First-principles data

At the GGA-PBEsol level, neutral v_Te (site 2 of 2) in orthorhombic ordered Cd0.5Hg0.5Se0.25Te0.75 [Pmm2] (32-atom simulation cell, with respect to the elemental phases) shows a formation energy of 2.00 eV.
At the r2SCAN+SOC level, the (100) surface of Hf2PdCu2 [P4/mbm] (13.6 Å film) shows a density of states within about 0.2 eV of the Fermi level of 0.785 states/eV per atom.
At the r²SCAN level, neutral v_Ag (4-fold site) in weberite-type Ag2CoAlF7 (supercell size: 44 atoms) shows a net spin moment of the cell of 13 μB and a largest spin moment on one atom of 2.880 μB.
At the DFT-LDA level, neutral Y_Ba (site 1 of 2) in trigonal Ba3YSb2O9 [P-3m1] (30-atom simulation cell, with respect to the elemental phases) (remark: doubtful: it includes the strain energy of another functional's geometry) shows a formation energy of 2.00 eV.
At the r²SCAN level, Pb_Pd in tetragonal FePtPdCu [I-4m2] (site fraction 1/8) (remark: doubtful) shows a net spin moment of the cell of 31.33 μB.
At the WC level, monoclinic Mn2Pd3Au6 [C2/m] shows a density of states within about 0.4 eV of the Fermi level of 0.377 states/eV per atom, a spin polarisation near the Fermi level of -24.23 % and a largest spin moment on one atom of 4.104 μB.
According to HSE, the (110) tetragonal RhCo4Ga5 surface [P4/mmm] (d_slab = 6.1 Å) (remark: doubtful) has a net magnetic moment of 0.67 μB per atom.
According to r²SCAN, Fe_Mo in rhombohedral V7Mo [R-3m] (site fraction 1/4) has a lattice constant a of 8.317 Å, a lattice constant c of 10.68 Å, a mean distance from the doped site to its 14 nearest neighbours of 2.721 Å and a change in volume per atom of -1.543 %.
According to r²SCAN, a film, in (110) orientation, of WRh (roughly 8 Å in thickness, a {100} face of the cubic parent, outermost rhodium substituted with cobalt) (remark: doubtful) has a work function of 4.26 eV.
According to r²SCAN, Pb_Ga in tetragonal TiRhPdGa [I-4m2] (site fraction 1/8) has a lattice constant a of 4.006 Å, a lattice constant c of 7.314 Å, a mean distance from the doped site to its 12 nearest neighbours of 2.836 Å and a change in volume per atom of 2.046 %.
At the HSE06+D3(BJ) level, an isolated sheet of triclinic AgSb2F12 [P-1] (N = 2 layers) shows a theoretical band gap of 0.00 eV.
At the HSE level, a film, in (110) orientation, of RhCu4Al5 (roughly 9 Å in thickness, a {310} face of the cubic parent, outermost copper substituted with silver) shows a density of states within about 0.2 eV of the Fermi level of 0.264 states/eV per atom.
At the HSE level, the (100) monoclinic V9Ir surface [C2/m] (d_slab = 12.0 Å) shows a work function of 3.80 eV.
According to r²SCAN, tetragonal MgScTi4Ni6 [I4/mmm] has a density of 6.055 g/cm³, a mean distance to the nearest neighbour of 2.549 Å, a lattice constant a of 4.273 Å, a lattice constant c of 18.41 Å, a mean distance from Sc to its 14 nearest neighbours of 2.920 Å and a mean distance from Mg to its 14 nearest neighbours of 2.906 Å.
At the HSE level, Lu_Mg in spinel Mg2GeO4 (site fraction 1/8) shows a theoretical widest gap near the Fermi level of 4.300 eV and a theoretical gap between filled and empty levels of 0.000 eV. Measurements on Mg2GeO4 (spinel, Fd-3m) find an optical gap of 5.1 eV (film, spectroscopic ellipsometry).
At the BEEF-vdW level, neutral v_Hf (next to 6 N) in trigonal HfNbCN [P3m1] (supercell size: 32 atoms) shows a density of states within about 0.4 eV of the Fermi level of 0.324 states/eV per atom.